Simulation summary

Q: What does r2SCAN+rVV10 give for monoclinic CaPb2Cl6 (C2/m, no. 12)?
A: The electron effective mass is 0.66 m_0.

Q: What does LDA give for tetragonal PbB2S4 (I422, no. 97) (remark: doubtful)?
A: The electron effective mass is 0.67 m_0.

Q: What does GAM give for tetragonal CdHg2ZnTe4 (P-4m2, no. 115)?
A: The single-crystal elastic constant C44 is 17.64 GPa, the ν (Hill average) is 0.301, the longitudinal sound speed in the polycrystalline material is 2.747 km s⁻¹, the S-wave velocity of the polycrystalline material is 1.465 km s⁻¹ and the Debye temperature from elastic constants is 146.0 K.

Q: What does PBEsol give for monoclinic AgZn4 (C2/m, no. 12)?
A: The DOS near E_F (about ±0.2 eV) is 0.275 states/eV per atom, the direction-averaged ω_p is 8.511 eV and the directionally averaged resistivity–mean free path product is 9.004 10⁻¹⁶ Ω m².

Task: estimate the EV93 result for tetragonal Na2LiTaS4 (P-42m, no. 111).
Answer: ⟨ε_∞⟩ 2.417, directionally averaged long-wavelength refractive index 1.555 and n_e − n_o 0.071

Q: What does r²SCAN give for Ga4TeS3Se2 (Cm)?
A: The formation energy per atom is -0.70 eV atom⁻¹.

Task: estimate the SOGGA result for rhombohedral Pb2Hg2Zn3Te7 (R3m, no. 160).
Answer: direction-averaged hole mass m_h (harmonic mean) 0.440 m_0

Task: estimate the TM result for Sc2GeSe4 (Fd-3m) (remark: doubtful: it includes the strain energy of another functional's geometry).
Answer: formation energy per atom -1.23 eV atom⁻¹

Task: estimate the optB86b-vdW result for monoclinic Hf2N2AtBr (C2/c, no. 15).
Answer: electron effective mass 0.43 m_0

Task: estimate the rSCAN result for cubic BaFeO3 (3 GPa).
Answer: DOS near E_F (about ±0.2 eV) 0.143 states/eV per atom, spin polarisation in the vicinity of the Fermi level 49.96 % and largest on-site spin moment 3.414 μ_B

Q: What does PET-OMat-S+D3(BJ) (machine-learned potential) give for monoclinic PtSeSO8 (Cm, no. 8) (remark: without LO-TO splitting)?
A: The highest optical phonon frequency at Γ is 1269 cm^-1.

Task: estimate the SevenNet-l3i5 (machine-learned potential) result for ScInN2 (P-4m2) (-1.5% uniaxial strain along [001]).
Answer: strain energy E_s 0.732 meV/atom and uniaxial stress (tension positive) -1.005 GPa

Task: estimate the LDA result for cubic perovskite CsHgF3 (Pm-3m, no. 221) (biaxial ε_∥ = -3.6%, (111) plane).
Answer: electron effective mass 0.32 m_0

Task: estimate the PBEsol result for orthorhombic Ti2Cr (Cmcm, no. 63) ([010] axis strained uniaxially by +1.2%).
Answer: DOS near E_F (about ±0.2 eV) 1.464 states/eV per atom, strain energy E_s 1.004 meV/atom and uniaxial stress (tension positive) 1.331 GPa

Task: estimate the PBEsol result for tetragonal Mg2PtPd (I4/mmm, no. 139).
Answer: ρ(300 K) 2.9 micro-ohm cm

Task: estimate the mBEEF result for monoclinic SrCaSn3O8 (Cm, no. 8).
Answer: volume 14.6 Å3/atom

Task: estimate the r²SCAN result for monoclinic CaMn2Bi2 (P21/m, no. 11) (remark: not the ground state).
Answer: net spin moment 1.69 Bohr magnetons per atom

Q: What does r²SCAN give for orthorhombic Ge7C (Amm2, no. 38) (biaxial ε_∥ = -1.6%, (001) plane)?
A: The maximum first-shell C–neighbour separation r_max is 2.220 Å and the ε_zz (z normal to the (001) plane) is 1.204 %.

Q: What does HSE06 give for hexagonal Zr3PtGa5 (P-62m, no. 189) (remark: doubtful: it includes the strain energy of another functional's geometry)?
A: The formation energy per atom is -0.77 eV atom⁻¹.

Task: estimate the HSE06 result for tetragonal Ca2CuIn (P4/mmm, no. 123) (lattice parameters set to Ca2AgIn values) (remark: doubtful).
Answer: average band velocity magnitude at E_F 4.846 10⁵ m/s

Task: estimate the PET-MAD-S 1.6 (machine-learned potential) result for tetragonal CaMgS2 (P4/mmm, no. 123).
Answer: min. optical phonon freq. at Γ (imag. as negative) 114.9 cm^-1

Q: What does r²SCAN give for monoclinic Fr2Li3Br5 (C2/m, no. 12)?
A: The electron effective mass is 0.35 m_0.

Task: estimate the LDA result for LaNiBi (F-43m).
Answer: electron effective mass 0.50 m_0

Task: estimate the HSE06 result for tetragonal V2Co2SiGe (P-4m2, no. 115).
Answer: ρ 6.782 g/cm^3, nearest-neighbor distance averaged over all atoms 2.330 Å, average bond length from Ge to its 4 closest atoms 2.354 Å and average bond length from Si to its 4 closest atoms 2.318 Å